Simulation summary

Q: What does ωB97X-D3(BJ) give for gaseous SnMe(NH2)2 (name: diamido(methyl)tin)?
A: The highest Hirshfeld fragment spin population among the amido ligands is 0.15.